Formula & Space group & Case & Theory & Result & observed \\
\hline
Ti2Au2AlGa & P-4m2, No. 115 & - & MS1 & directionally averaged hole effective mass (harmonic mean) 1.349 m_e & - \\
NbMoB2 & Amm2, No. 38 & on the lattice of CrMoB2 & r2SCAN & nearest-neighbor distance averaged over all atoms 2.021 Å; mean distance d_avg of the 6 nearest atoms from the Nb site 2.269 Å & - \\
BeCd3Te4 & I-42m, No. 121 & +1.12% shear strain between [100] and [001] & LC-ωPBE & calculated electronic band gap 6.36 eV & - \\
PbSrTi2O6 & P4/mmm & at 6 GPa & PBEsol & volume per atom 11.6 Å³/atom & - \\
Pb2CdBr6 & P-31m, No. 162 & - & rev-vdW-DF2 & volume per atom 33.6 Å³/atom & - \\
chalcopyrite AgAlS2 & - & - & HSE06+BSE & 589 nm refractive index with excitonic contributions included 2.506 & refractive index = 2.3 (chalcopyrite) \\
In3Al2Sb2As3 & Imm2, No. 44 & +3% biaxial strain in the (010) plane & N12 & calculated electronic band gap 0.00 eV & - \\
Y2Fe3CoGe4 & C222, No. 21 & - & vdW-DF2 & density of states N(E) averaged over approximately E_F ± 0.2 eV 0.788 states/eV per atom; maximum site-projected spin moment 0.001 μB & - \\
B2PAs & I-42d, No. 122 & +0.8% uniaxial strain along [001] & HSE06 & calculated electronic band gap 1.88 eV & - \\
Fe3Cu4 & R3, No. 146 & on the lattice of Fe3Ni4 & r2SCAN & total magnetic moment per atom 1.19 μB per atom & - \\
BaIrSnO6 & P312, No. 149 & - & TM & formation enthalpy -1.58 eV per atom & - \\
CaTiSeO6 & P312, No. 149 & - & r2SCAN & volume per atom 12.1 Å³/atom & - \\